Computed values

Calculations on Ti2Sn in P63/mmc with r2SCAN-L (remark: doubtful: it includes the strain energy of another functional's geometry) yield a ΔE_f of -0.31 eV/atom.
With r²SCAN, we obtain for TaOF2 in P4/mmm (remark: doubtful: two programs disagree under PBEsol) a spectral reflectance at 589 nm of 82.38 % and an imaginary part of the refractive index at 589 nm of 1.093.
With LAK, we obtain for L12 TiPt3 in Pm-3m (remark: doubtful: the average over energy may be far from the value at the Fermi level itself, and can even change the other way) a mean density of states in a window of roughly ±0.4 eV centred on E_F of 0.656 states/eV per atom.
Calculations on Pd2AlCu in Pmmm (3 + 3 superlattice) with r²SCAN yield an average distance between Al and its 8 nearest neighbours of 2.626 Å.
With OFR2, we obtain for Ca4CdSnPb in R-3m (2 + 2 superlattice) a mean density of states in a window of roughly ±0.4 eV centred on E_F of 0.244 states/eV per atom.
Calculations on Ag2AlGaO4 in R-3m (1 + 1 superlattice) with r2SCAN+D3(BJ) yield an ε_s of 10.3.
Calculations on TaNbRu2Co2Al2 in P-4m2 (1 + 1 superlattice) with r²SCAN yield a mean atomic volume of 14.0 Å³ per atom.
With PBEsol, we obtain for Sc2AuCd in P4/mmm a bulk modulus B_0 of 93 GPa.
With PBEsol, we obtain for Co3Cu in Imm2 a mean density of states in a window of roughly ±0.4 eV centred on E_F of 1.079 states/eV per atom, a spin polarisation near the Fermi level of -64.11 % and a maximum spin magnetic moment on a single atom of 1.571 Bohr magnetons.
Calculations on CoFe3PdNi in Pm with PET-OMat-S (machine-learned potential) yield a θ_D from elastic constants of 382.8 K.
Calculations on CsCN in R3m with r²SCAN yield a strong-absorption edge at α = 10 × 10⁴ cm⁻¹ of 6.291 eV, a spectral reflectance at 589 nm of 6.055 %, a refractive index at a wavelength of 589 nm of 1.653, an imaginary part of the refractive index at 589 nm of 0.000, a refractive index at a wavelength of 193 nm of 2.142 and an imaginary part of the refractive index at 193 nm of 0.259.
With SCAN, we obtain for HfAg in P4/nmm (remark: doubtful: it includes the strain energy of another functional's geometry) a ΔE_f of -0.14 eV/atom.
With PBEsol, we obtain for Cu3Ag3Sn2 in P21/m (2 + 2 superlattice) a mean density of states in a window of roughly ±0.4 eV centred on E_F of 0.278 states/eV per atom.
With HSE06, we obtain for CsRbH2Te2 in Pm (1 + 1 superlattice) an average distance between Cs and its 3 nearest neighbours of 3.366 Å and an average distance between Rb and its 3 nearest neighbours of 3.447 Å.
With vdW-DF2, we obtain for NbAg in Cmme a mean density of states in a window of roughly ±0.4 eV centred on E_F of 0.689 states/eV per atom.
With r²SCAN, we obtain for AgLaPdPtAl2 in P2/c (2 + 2 superlattice) a mean atomic volume of 19.5 Å³ per atom.
With PBEsol+DMFT, we obtain for MoPd3 in I4/mmm a long-time d-shell moment in the paramagnet (maximum over sites) of 0.468 Bohr magnetons, a largest unscreened (instantaneous) d-shell local moment of 1.924 Bohr magnetons and a quasiparticle mass renormalisation of 1.304.
With PBEsol, we obtain for CoNiFeCu in Pmm2 (1 + 1 superlattice) a magnetic moment per atom of 1.16 μ_B/atom.
Calculations on CrFe2Ru in I-4m2 with OFR2 (remark: doubtful) yield a calculated bandgap of 0.00 eV.
Calculations on ZrTiIr6 in Fm-3m (1 + 1 superlattice) with PBEsol+DMFT yield a long-time d-shell moment in the paramagnet (maximum over sites) of 0.021 Bohr magnetons, a largest unscreened (instantaneous) d-shell local moment of 1.562 Bohr magnetons and a quasiparticle mass renormalisation of 1.008.
With PET-OMat-S (machine-learned potential), we obtain for Ti6GeSb in Amm2 (1 + 1 superlattice) a Γ-point frequency of the computational cell's topmost phonon branch of 285.2 cm⁻¹.
In the lab, SiO2 (amorphous) shows an electron mass of 0.5 m_e (film, tunnelling effective mass, thermally grown thin oxide, Fowler-Nordheim tunnelling). With PBEsol, we obtain for β-cristobalite SiO2 in I-42d a CBM effective mass of 0.55 m_0.
Calculations on Ag4Pb2Se3S3 in Cm (1 + 1 superlattice) with MACE-MPA-0 (machine-learned potential) yield a shear modulus (VRH average) of 7.31 GPa, an E_Hill of 20.81 GPa, a Γ-point frequency of the computational cell's topmost phonon branch of 244.9 cm⁻¹, an isotropic Poisson ratio (VRH) of 0.422, a longitudinal wave speed c_L in a polycrystal of 3.045 km s⁻¹ and a v_t (polycrystal) of 1.115 km s⁻¹.
Calculations on CeZrS4 in P4/mmm (1 + 1 superlattice) with HSE06 yield a strong-absorption edge at α = 10 × 10⁴ cm⁻¹ of 2.116 eV, a spectral reflectance at 589 nm of 40.24 %, a refractive index at a wavelength of 589 nm of 4.425, an imaginary part of the refractive index at 589 nm of 0.431, a refractive index at a wavelength of 193 nm of 1.906 and an imaginary part of the refractive index at 193 nm of 1.823.